Computed values

- orthorhombic InRbH2 in No. 63: r2SCAN effective mass of electrons 0.14 m₀
- trigonal InGeIrO6 in No. 163: r2SCAN effective mass of electrons 1.30 m₀
- monoclinic UPr2Ba3As6 in No. 12: r2SCAN+rVV10 effective mass of electrons 14.00 m₀
- tetragonal NpCs2S2Cl2 in No. 139: r2SCAN+rVV10 effective mass of electrons 2.80 m₀
- monoclinic Ce2Ba2O5 in No. 12: r2SCAN+U effective mass of electrons 0.81 m₀
- Zn2SnSiAs4 in I-42m: r2SCAN effective mass of electrons 0.16 m₀
- ScSbS3 in P21/m: r2SCAN+rVV10 effective mass of electrons 0.81 m₀
- rhombohedral HgBaK2Cl6 in No. 146: r2SCAN+rVV10 effective mass of electrons 1.20 m₀
- orthorhombic Bi2CdCaBa in No. 36: r2SCAN+rVV10 effective mass of electrons 0.22 m₀
- orthorhombic BaSnF6 (barium hexafluorostannate) in No. 67: r2SCAN effective mass of electrons 0.72 m₀
- monoclinic UHgCl4 in No. 15: r2SCAN+rVV10 effective mass of electrons 40.00 m₀
- monoclinic NpCuLi4O6 in No. 5: r2SCAN effective mass of electrons 11.00 m₀
- Sr3OSe2 in C2/c: r2SCAN+rVV10 effective mass of electrons 0.28 m₀
- Ba2ZnHfSe5 in Cmc21: r2SCAN+rVV10 effective mass of electrons 0.48 m₀
- triclinic C9H11O3N in No. 1: r2SCAN+rVV10 effective mass of electrons 2.80 m₀
- rhombohedral InAuS2 in No. 166: r2SCAN effective mass of electrons 0.22 m₀
- trigonal Cd2CaAs2 in No. 164: r2SCAN effective mass of electrons 0.10 m₀
- tetragonal Sr3Cs4F10 in No. 139: r2SCAN effective mass of electrons 0.56 m₀
- triclinic MnCoO4 in No. 2: r2SCAN+U effective mass of electrons 0.46 m₀
- orthorhombic C4H4N6S4Zn in No. 19: r2SCAN+rVV10 effective mass of electrons 3.20 m₀
- Ca3GaP3 in Cmce: r2SCAN effective mass of electrons 0.54 m₀
- triclinic C16H8Cl2N2O2S2 in No. 2: r2SCAN+rVV10 effective mass of electrons 2.20 m₀
- triclinic AgK2PS4 in No. 2: r2SCAN+rVV10 effective mass of electrons 1.20 m₀
- C8H8N4O2S in Cc: r2SCAN+rVV10 effective mass of electrons 6.50 m₀
- monoclinic C18H13NO in No. 15: r2SCAN+rVV10 effective mass of electrons 3.10 m₀
- orthorhombic CrSI in No. 59: r2SCAN+rVV10 effective mass of electrons 0.78 m₀
- monoclinic Sn3KBr7 in No. 12: r2SCAN+rVV10 effective mass of electrons 0.42 m₀
- orthorhombic InMnBr3 in No. 62: r2SCAN+U+rVV10 effective mass of electrons 0.56 m₀
- trigonal SbPoBr in No. 156: r2SCAN+rVV10 effective mass of electrons 0.12 m₀
- Ba2ScNpO6 in Fm-3m: r2SCAN effective mass of electrons 19.00 m₀
- Ba4CaZr5O15 in Cmmm: r2SCAN effective mass of electrons 0.58 m₀
- rhombohedral CsInC2O6 in No. 148: r2SCAN effective mass of electrons 0.89 m₀